Computed values

the ligand substitution [Ni(H3SiO4)(H2O)5]⁺ + H3SiO4⁻ → [Ni(H3SiO4)2(H2O)4] + H2O in aqueous solution (ligand, in any protonation state: silicate) was studied in PBE0-D3(BJ)/SMD//B3LYP-D4 with no outer waters (remark: the same calculation in ωB97M-V/SMD missed its lab check; the method's mean absolute error on like measurements is 8.8 log units), where its log10 of the binding constant at 25 °C equals 7.7. The reaction Hf(OtBu)4 → C16H35HfO4* + H* (by C-H scission; Hf(OtBu)4 = tetrakis(tert-butoxo)hafnium) on bare Mo(110) (1.54 nm² cell, gas at 10 Pa) was studied in transition-state theory on rev-vdW-DF2//r²SCAN+rVV10 (remark: this method missed its lab check on sticking probabilities; with estimated vibrations), where its Arrhenius activation energy of the reaction from the adsorbed state (250 °C) equals 0.69 eV, its log10 of the rate constant of the reaction from the adsorbed state in s⁻¹ (250 °C) equals 7.0, its log10 of the reverse rate constant in s⁻¹ (250 °C) equals 3.1 and its log10 of the reaction probability per collision (250 °C) equals 0.0. Within ωB97X-D3(BJ), gaseous Ti((CH3)3CNH)Cl3 is found to have a dipole moment of 4.30 D. O vacancy in the vicinity of the a-InGa3Zn2O8/a-HfO2 interface (6.3 Å into the amorphous InGa3Zn2O8 from interface 2, total charge +1, reaction: H in the O vacancy → the vacancy + H on a nearby anion) was studied in r²SCAN + harmonic transition-state theory (remark: one path at one site in one model; only H's modes are counted; no tunnelling; not checked against measurements), where its kinetic isotope effect on the forward rate, hydrogen over deuterium (at 125 °C) equals 1.9, its kinetic isotope effect on the forward rate, hydrogen over deuterium (at 400 °C) equals 1.6, its kinetic isotope effect on the reverse rate, hydrogen over deuterium (at 125 °C) equals 4.6 and its kinetic isotope effect on the reverse rate, hydrogen over deuterium (at 400 °C) equals 2.5. CH3CCH2 adsorbed on Al-terminated RuAl(100) was studied in RPBE//rev-vdW-DF2 (remark: the same calculation in rev-vdW-DF2 missed its lab check), where its formation energy (against CH4(g) and H2(g)) equals 3.32 eV. Within transition-state theory on rev-vdW-DF2//r²SCAN+rVV10, the reaction O-H* + AlMe3 → O-AlMe2* + CH4 (AlMe3 = trimethylaluminium) on OH-terminated amorphous Al2O3 (7.2 OH nm⁻²) (A = 1.11 nm², P = 10 Pa) (remark: this method missed its lab check on sticking probabilities; a lower path may exist; includes a surface proton's move; one patch of a glass that a learned potential made; the slab has a lower form) is found to have a log10 of the net rate per site in s⁻¹, ignoring competing reactions (150 °C) of 4.5, a log10 of the net rate per site in s⁻¹, ignoring competing reactions (250 °C) of 4.4, a log10 of the net rate per site in s⁻¹, ignoring competing reactions (350 °C) of 4.4 and a log10 of the net rate per site in s⁻¹, ignoring competing reactions (450 °C) of 4.4. Within ωB97M-V//ωB97X-D3(BJ), gaseous PFBr2 (name: dibromofluorophosphine) (remark: not checked against measurements) is found to have an adiabatic ionization energy of 9.80 eV, an adiabatic electron affinity of 1.43 eV and an anion vertical detachment energy of 3.75 eV. Within PBEsol on r²SCAN geometries, an extra Ru atom in silicon-rich hydrogenated amorphous silicon nitride (SiN:H) with 13% H (charge 0, mean over cells) (remark: not checked against measurements; the glass is a bond-switching model) is found to have a barrier to migrate 10 Å from its lowest site of 4.01 eV. the gas-phase reaction SbH2(NHtBu) → SbH + tBuNH2 was studied in PBE0-D3(BJ), where its magnitude of the transition state's imaginary frequency equals 1483 cm-1, its Sb-H distance in the transition state (breaking bond) equals 1.821 Å, its Sb-N distance in the transition state (breaking bond) equals 2.190 Å and its N-H distance in the transition state (forming bond) equals 1.457 Å. The B–C complex (B_Si–C_Si) in 4H-carborundum [P63mc] (4H polytype, charge +1, C1 symmetry, local vibrational mode: the 3rd highest of 5 found about its light atoms, mostly of atoms other than the defect's C and B, in a phonon gap) was studied in DFT (r2SCAN) (remark: its lab check passed, but had no case like this; the structure may be metastable in r2SCAN; the structure changed as it relaxed; further local modes may be missing), where its harmonic wavenumber equals 683 cm-1 and its harmonic wavenumber (¹³C in place of ¹²C at a C 1.85 Å from the defect's C) equals 669 cm-1. one nickel atom on free-standing monolayer 1H-MoS2 with oxygen in place of one sulfur of the upper face (adsorption site on approach from below) was studied in r²SCAN+rVV10, where its Bader charge of Ni equals 0.42 e, its Hirshfeld moment of Ni equals 0.00 μB, its net spin moment equals 0 μB, its shortest Ni-S distance equals 2.10 Å and its shortest Ni-Mo distance equals 2.52 Å. Within ωB97M-V//ωB97X-D3(BJ), gaseous Zr(NMe2)2⁻ (anion of: bis(dimethylamido)zirconium) is found to have a ground-state spin multiplicity of 2. Within LAK on r²SCAN geometries, an O atom (bonded to 2 In and 2 Zn; 3.32 Å from the defect) at interstitial H (charge -1; as a hydroxyl; nearest metals In at 2.5 Å, In at 2.6 Å, Zn at 2.6 Å, Zn at 2.7 Å and In at 2.9 Å) in amorphous 5:1:6 indium-gallium-zinc oxide (remark: such values missed their lab check; a learned potential made the glass; it may ionize in a larger cell; metals trap two of the electrons, and in HSE06 such forms are almost never as stable as charge +1; includes a lasting rearrangement of the glass; the sign means little, as η is near 1) is found to have a quadrupole coupling C_Q of ¹⁷O of 2.50 MHz. the reaction Al(CH3CH(CH3)O)(N(CH3)2)* → Al(N(CH3)2)* + CH3CH(CH3)O* on Al-terminated γ-TiAl(110) was studied in rev-vdW-DF2 (remark: this method puts whole depositions too far uphill), where its reaction energy (each species adsorbed separately) equals 0.53 eV. An N atom (bonded to 2 N, and to Hf of the surface) of intact adsorbed benzotriazole on hydroxylated m-HfO2(-111) with terminal and bridging OH coverages of 2.3 and 2.3 nm⁻² (surface coverage 0.76 nm⁻²) was studied in r²SCAN+rVV10, where its shortest bond length N-N equals 1.30 Å, its longest bond length N-N equals 1.34 Å, its bond length N-Hf (to the surface) equals 2.42 Å and its height above the adsorbate-free surface's top heavy atom equals 0.6 Å. Within r²SCAN+rVV10, the reaction 1/2 H2(g) → H(surface) on W(110) slab, initially bare, with H surface coverage of 3.5 atoms per square nanometre (0.85 nm² slab cell) (remark: this method missed its lab check) is found to have a mean reaction energy (from zero up to this coverage) of -0.88 eV and a mean reaction energy (from 1.2 per nm² up to this coverage) of -0.89 eV. Within RPBE on rescaled r²SCAN geometries, decohesion at a (111) layer of ruthenium atoms substituting for copper in Cu (copper) [Fm-3m] (1 Ru per 4 primitive in-plane unit cells (planar density 4.52 × 10¹⁴ cm⁻²), electrically neutral cell, fracture plane between layers initially 2.06 Å apart) (remark: the same calculation in r2SCAN missed its lab check) is found to have a change in the relaxed work of separation per Ru atom (its segregation energy from the crystal to the new surface, negative if it embrittles) of 0.42 eV and a relative change in the relaxed work of separation (from the pure crystal's) of 12.8 %. the transition state of the gas-phase reaction MoOF4 + Si(OCH3)(OSiH3)3 → MoO(CH3O)F3 + SiF(OSiH3)3 (singlet path; second reactant: a molecular model of a methoxy group; surface modeled: silica) was studied in ωB97X-D3(BJ), where its magnitude of the imaginary frequency equals 70 cm-1 and its total Hirshfeld charge on the first reactant's atoms equals 0.03 e. Within ωB97M-V//ωB97X-D3(BJ), the gas-phase dissociation Hdmap → CH3CH(CH2)OH + NMe2 (parent molecule: 1-dimethylamino-2-propanol) (remark: not checked against measurements) is found to have a bond dissociation energy at 0 K of 3.44 eV. the first intermediate in the aqueous cleavage of the Si-O bond of Si(NH2)2(OH)-OSiH3 (a cluster model of silicon oxynitride) by acid hydrolysis with H3O⁺ (3 further explicit waters, etchant at 1 mol/L, associative path; at this point: adduct) was studied in B3LYP-D4/C-PCM, where its Si-O distance (bond to the leaving group) equals 1.647 Å. one Ti atom on a perfect InSe monolayer without a substrate was studied in rev-vdW-DF2 on r²SCAN+rVV10 geometries (remark: not checked against measurements; a trap on the path costs more to leave; the highest hop lies on one face, not in the crossing; assumes that the spin changes freely), where its barrier to pass through the sheet from where it lands equals 0.02 eV. Within LAK ΔSCF on r²SCAN geometries, an N atom (bonded to 5 Ti at 2.03 to 2.27 Å; 3.1 Å from the defect's centre; in the electrode's outer plane) at interstitial O (1.8 Å into the monoclinic ZrO2(010) from the electrode's outer plane) in a stack of monoclinic ZrO2(010) between TiN(001) electrodes with 5.5 more O per nm² (remark: atoms' shifts narrowly missed their lab check; one small model of the interface; includes a wider rearrangement of the stack) is found to have a core-level N 1s binding-energy shift (relative to the same atom without the defect) of -0.17 eV. the gas-phase reaction NiHF → Ni + HF was studied in PBE0-D3(BJ) (remark: not checked against measurements), where its activation enthalpy at 298 K (one step) equals 180.8 kJ/mol and its activation entropy at 298 K and 1 bar (one step) equals 1 J/(mol K). B at the Si position in β-trisilicon tetranitride (μ_i = μ_i(pure element) for every species) was studied in rev-vdW-DF2 with HSE06 band edges (remark: not checked against measurements), where its formation energy with Fermi level in mid gap equals 0.67 eV and its most stable charge with Fermi level in mid gap equals -1 e.